When MgBeZnSe3 (space group P3m1) (+1.2% shear strain between [1-100] and [0001]) is calculated with MACE-MPA-0+D3(BJ) (machine-learned potential), the elastic strain energy is 0.168 meV atom⁻¹ and the shear stress is 0.203 GPa.

We ran PET-MAD-S 1.6 (machine-learned potential) on intermetallic PtCuAgZn (space group P4mm) (remark: without LO-TO splitting) and found that its maximum zone-center phonon frequency (no LO-TO splitting) is 205 cm^-1.

When CdZnAlIn₃O₈ (space group R3m) is calculated with PBEsol (remark: doubtful), the mean electronic dielectric constant ε∞ is 4.730 and the n∞ (orientational average) is 2.175.

When KRbLi₂ZrTe₄ (space group P2) is calculated with SevenNet-l3i5 (machine-learned potential) (remark: without LO-TO splitting), the maximum zone-center phonon frequency (no LO-TO splitting) is 334 cm^-1.

When AuAg3 (space group P-6m2) is calculated with PET-OMat-S (machine-learned potential), the mean atomic volume is 18 A^3/atom.

When intermetallic Cr₅Al (space group P4/mmm) is calculated with PBEsol (remark: doubtful; without LO-TO splitting), the maximum zone-center phonon frequency (no LO-TO splitting) is 362 cm^-1.

We ran r2SCAN+rVV10 on defect stannite ZnIn2Se4 (space group I-42m) and found that its ΔHf is -0.7 eV/atom.

When Zr2Pt2GaBi (space group I-42d) is calculated with mBEEF, the calculated band gap Eg is 1.1 eV.